{"formula": "Pnma HfSi(210) on 4H SiC(11-20)", "xc": "r2SCAN+rVV10 with HSE06 band edges", "remark": "this method failed a lab check: a barrier's change between two metals on one substrate", "Φ_Bn [eV]": 1.13, "Φ_Bp [eV]": 2.01}
{"formula": "CoAl(110) bonded to Hf-terminated SrHfO₃(101) (orthorhombic perovskite structure)", "xc": "r2SCAN+rVV10", "remark": "this method failed a lab check: a work of adhesion's change between two substrates", "work of separation W_sep [J/m²]": 1.79, "adhesion work (no more than twice the surface energy of the metal) [J/m²]": 1.79, "contact angle [°]": 109}